Ag substituting for Cu at the Σ5 (310)[001] symmetric tilt grain boundary in fcc Cu, one Ag atom per 0.20 nm² of boundary, pulled along its normal at 0 K with the lateral lattice held, 40-site bicrystal 3.6 Å across at its narrowest with boundaries 12 Å apart, strain counted from the clean bicrystal's length, tension positive by RPBE => normal stress (at 15.75% strain) 12.6 GPa, normal stress (at 16.5% strain) 12.2 GPa
Σ9 (221)[1-10] symmetric tilt GB in fcc Al with substitutional Ga, 0.48 nm² of GB area per Ga atom, stretched perpendicular to the GB plane at 0 K, in-plane lattice parameters fixed, bicrystal of 80 sites, 5.6 Å minimum width, GBs 14 Å apart, strain measured from the undoped bicrystal length, tension taken as positive by r2SCAN (remark: not fully relaxed; a rearranged structure's, as it has already given way in part) => normal stress (at 20.25% strain) 7.2 GPa, normal stress (at 21% strain) 6.1 GPa